[r²SCAN+rVV10 on rescaled rev-vdW-DF2 geometries] Ti_Ir in IrSi(011) (Si-terminated, site depth 0.8 Å), b < a < c setting (remark: the same calculation in rev-vdW-DF2 missed its lab check on pure metals): reaction energy ΔE for host + Ti(s) → Ti-substituted host + Ir(s) = 0.04 eV, impurity segregation energy, E(this site) − E(same site type 3.5 Å deep) = 0.13 eV
[r²SCAN+rVV10 with HSE06 band edges] 2H-Se2W, nickel interstitial (remark: a lower state may be missing; such peaks were too low in GaN): luminescence peak if a centre of charge +1 captures an electron radiatively = 1.30 eV
[r2SCAN] single N-for-O substitution in amorphous-phase InGaZnO4, on O site, pre-defect bond distances 1.91 Å to Ga and 2.14/2.26/2.33 Å to In (remark: a learned potential made the glass; not checked against measurements, and a related check on crystals missed; a single hole may be bound too weakly; one site in one model; the holes would rather be in the valence band): U_eff = 0.81 eV
[rev-vdW-DF2] atomic H adsorbed on Al-terminated RuAl(100) precovered with 1.9 tmm per nm², 1.07 nm² cell, tmm: trimethylenemethane: net Bader charge of the adsorbate = -0.76 e, ΔΦ (after minus before adsorption) = 0.28 eV, harmonic ν_max of the adsorbate = 1680 1/cm
[HSE06 on r²SCAN geometries] a-InGaZnO (In:Ga:Zn = 3:1:2), O atom (bonded to 3 In and 1 Ga; to 2 In and 1 Zn without the defect; 3.95 Å from the defect) at interstitial H (charge -1; as a hydroxyl; nearest metals In at 2.6 Å, In at 2.7 Å, In at 3.0 Å, In at 3.0 Å and In at 3.1 Å) (remark: such values missed their lab check; a learned potential made the glass; the structure isn't a minimum in HSE06; it may ionize in a larger cell; metals trap two of the electrons, and in HSE06 such forms are almost never as stable as charge +1; includes a lasting rearrangement of the glass): ¹⁷O quadrupolar coupling constant C_Q = -3.07 MHz
[PBE0-D3(BJ)/SMD//B3LYP-D4] reaction of the F⁻ anion with Si(OH)3–SnH3 (model compound for SiGeSn) that cleaves the Si–Sn linkage in water, 1 M etchant, 3 more waters treated explicitly, associative channel (remark: this method missed its lab check; the change with temperature is unreliable): log10 k (Eyring, per bond, k in s⁻¹, 80 °C, 1 M etchant) = 5.2
[LAK ΔSCF on r²SCAN geometries] a-InGaZnO (In:Ga:Zn = 2:1:1), Zn atom (neighbours O at 1.91, 2.02, 2.02 and 2.08 Å; nearest metal In at 3.10 Å; 2.41 Å from the defect) at interstitial H (charge +1; as a hydroxyl; nearest metals Zn at 2.4 Å, In at 2.6 Å, Zn at 2.6 Å, Ga at 2.7 Å and In at 2.8 Å) (remark: not checked against measurements; a learned potential made the glass; includes a lasting rearrangement of the glass; without the cell's charged background, about 0.2 eV higher per unit of positive charge): Zn 2p BE shift vs. mean Zn BE of the defect-free film = 0.30 eV
[optB88-vdW//rev-vdW-DF2] Ru(acac)3 adsorbed on Ru(0001) precovered with 5.0 O per nm², 1.59 nm² cell, acac: acetylacetonate (remark: the same calculation in rev-vdW-DF2 missed its lab check on clean surfaces): binding energy to the surface (negative if bound) = -2.53 eV, ΔE_ads relative to the clean surface (positive = weaker adsorption) = 0.55 eV